Calculated properties

a tetragonal P42/nmc Hf$_{0.5}$Zr$_{0.5}$O$_2$ (100) film sandwiched between Mo(110) electrodes under short-circuit conditions (8 cation planes thick, ordered alloy, clamped to the polar phase's lattice, pseudocubic indices, fourfold axis in the plane along the polar phase's long axis, bcc Mo strained to fit the film, abrupt single-domain model, at the wider of its two interfaces) was studied in r²SCAN+rVV10 (remark: not checked against measurements), where its areal density of contacts from the film's Hf to the electrode's Mo equals 13.9 per nm², its shortest length of contacts from the film's Hf to the electrode's Mo equals 3.01 Å and its mean length of contacts from the film's Hf to the electrode's Mo equals 3.38 Å.